Calculated properties

formula, space group, case, theory, result, measured
cubic potassium lithium indium fluoride K2LiInF6, #225, (210) slab, r²SCAN, surface formation energy 0.50 J m-2, -
trigonal tungsten sulfide selenide, #164, -, r²SCAN+D4, calculated density 8.37 g/cm3; decomposition energy (negative if stable) 11 meV atom⁻¹, -
Sr4Se3, Pm-3m, -, r²SCAN, rigidity modulus 25 GPa; modulus of elasticity 60 GPa, -
monoclinic magnesium nickel tantalum oxide Mg2NiTa2O8, #12, -, HSE06, calculated E_g 3.90 eV, -
hexagonal Ca-Cu-Ga compound CaCu3Ga2, #191, -, r²SCAN, net spin moment 0.00 μB per atom, -
triclinic (CH9N6)(C2H3O2N6), #2, -, HSE06+D3, net spin moment 0.00 μB per atom, -
orthorhombic Ti-Ta-Rh compound Ti6TaRh5, #47, spin polarization neglected, r²SCAN, average volume per atom 15.2 Å³ per atom, -
chalcopyrite-type CuPN2, -, -, "an optimally tuned hybrid (PBE-based, with a spin-orbit correction)", calculated band gap indirectness (E_dir − E_g) from the optimally tuned hybrid 0.33 eV, -
orthorhombic iron aluminum boride Fe6AlB2, #71, (100) slab, r²SCAN, surface formation energy 2.36 J m-2, -
orthorhombic tantalum nickel boride TaNiB2, #62, -, r²SCAN, bulk modulus 302 GPa, -
PbZnVO4(OH), Pnma, -, r²SCAN+U, calculated density 6.21 g/cm3; decomposition energy (negative if stable) -34 meV atom⁻¹, density = 6.15 g/cm³ (descloizite)
tetragonal Fe-Ga-Al compound FeGaAl, #107, -, r²SCAN, bulk modulus 123 GPa, -